compound; space group; method; K0 [GPa]
Ta₃YO₉; P2₁/m, #11; r2SCAN; 149
Bi₃Rh₂Sr₃; Cmcm, #63; r2SCAN+rVV10; 56
Gd₅Ba₂Sb₃Te₄; R3̄m, #166; r2SCAN; 51
Sn₄Co₇Zr₄; R3m, #160; r2SCAN; 141
AuAsS₂; R3̄, #148; r2SCAN+rVV10; 25
Y2Cd5O8; Immm; r2SCAN; 125
Co₂MnTaSb₂; I4̄2d, #122; r2SCAN; 147
Ga₂Cs₂Te₅; C2/c, #15; r2SCAN+rVV10; 14
Li3ThSnAs3; R-3m; r2SCAN+rVV10; 51
BaScSi; P4/nmm; r2SCAN+rVV10; 41
Li2Sr3Sc2O5Te2; I4/mmm; r2SCAN; 74
AgPd₂Ni₃; P1̄, #2; r2SCAN; 168
RbHf2Zr2TiN6; P-3m1; r2SCAN; 184
In₂₀Nb₇Zr; Pmm2, #25; r2SCAN; 97
CuSbAs₂; P4̄m2, #115; r2SCAN+rVV10; 71
NiPtSi4; P4/mmm; r2SCAN; 162
Be₂CdS₃; Cmc2₁, #36; r2SCAN+rVV10; 85
Zn₂TeSe; I4̄2d, #122; r2SCAN+rVV10; 59
Fe₁₅Mn₄₀P; P1, #1; r2SCAN; 89
BiSe; R3m, #160; r2SCAN+D4; 34
Li3Sn; Fm-3m; r2SCAN; 30
Sr2CaWO6; P21/c; r2SCAN; 128
Hf15WC16; Im-3m; r2SCAN; 255
Ti2Co5Al3; R-3m; r2SCAN; 174